## strontium telluride (100)/ε-GaSe(0001) interface
r²SCAN+rVV10 with HSE06 band edges results
valence band offset ΔE_v (positive if lower in GaSe): 0.827 eV
conduction band offset ΔE_c (positive if lower in GaSe): 1.24 eV

## hexagonal cadmium selenide (10-10)/Ba2ZnN2(101) interface
r²SCAN+rVV10 with HSE06 band edges results
valence band offset ΔE_v (positive if lower in Ba2ZnN2): -0.459 eV
conduction band offset ΔE_c (positive if lower in Ba2ZnN2): -0.185 eV

## Ag(001) on ZnTiO3(10−14) (ilmenite structure)
r²SCAN+rVV10 with HSE06 band edges results
n-type barrier height: 1.10 eV

## PtSTe on BiBrTe
r²SCAN+rVV10 with HSE06 band edges results
conduction band offset ΔE_c (positive if lower in BiBrTe): 0.721 eV

## Bi2GeTe4(0001) contacted by bismuth iridate (111)
r²SCAN+rVV10 with HSE06 band edges results
remark: this method failed a lab check: a barrier's change between two metals on one substrate
p-type barrier height: 0.959 eV

## argon(100)/silver indium oxide (01-12) junction
r²SCAN+rVV10 results
separation work: 0.182 J/m^2
shortest interatomic distance across the interface: 3.21 Å
interfacial dipole shift: -0.363 eV

## strontium sulfide (100)/indium oxyfluoride (101) interface, fit 2
r²SCAN+rVV10 with HSE06 band edges results
valence band offset ΔE_v (positive if lower in InOF): 2.66 eV
conduction band offset ΔE_c (positive if lower in InOF): 2.93 eV

## amorphous Ta2Ti2O9/4H-SiC
dielectric-dependent PBE0 results
remark: a learned potential made the glass
calculated insulator band gap: 5.15 eV

## ZrRu(100)/zinc telluride (110) junction
r²SCAN+rVV10 results
shortest interatomic distance across the interface: 2.56 Å
interfacial dipole shift: -0.830 eV

## PZT 50/50 (110) [perovskite (100)]/ilmenite-type calcium stannate (01-12) junction
r²SCAN+rVV10 results
separation work: 2.55 J/m^2
shortest interatomic distance across the interface: 1.93 Å
interfacial dipole shift: 0.351 eV

## P21/m V2O5(001) on P63/mmc MoTe2(0001)
r²SCAN+rVV10 with HSE06 band edges results
valence band offset ΔE_v (positive if lower in MoTe2): -2.23 eV
conduction band offset ΔE_c (positive if lower in MoTe2): -0.608 eV

## amorphous Nb0.6Dy0.4O2.1/4H-SiC
r²SCAN with hybrid band edges results
remark: a learned potential made the glass; 4f levels left out
valence band offset ΔE_v (positive if lower in Nb0.6Dy0.4O2.1): 2.36 eV

## P4/nmm BiOCl(001) on F-43m InAs(100)
r²SCAN+rVV10 results
separation work: 0.222 J/m^2
shortest interatomic distance across the interface: 3.25 Å
interfacial dipole shift: -0.188 eV

## PtSn(10-11)/zinc telluride (100) junction
r²SCAN+rVV10 results
remark: this method failed a lab check: work of separation
separation work: 1.24 J/m^2

## In4Sn3O12(001)/yttrium orthosilicate (11-1) interface
r²SCAN+rVV10 with HSE06 band edges results
valence band offset ΔE_v (positive if lower in Y2SiO5): -0.147 eV
conduction band offset ΔE_c (positive if lower in Y2SiO5): -3.93 eV

## Co(0001) on BaO(110) (rock salt structure)
r²SCAN+rVV10 results
remark: this method failed a lab check: a work of adhesion's change between two substrates
ideal work of separation (W_sep): 1.24 J/m^2
work of adhesion (limited to the metal's work of cohesion): 1.24 J/m^2
Young contact angle θ_Y: 121 deg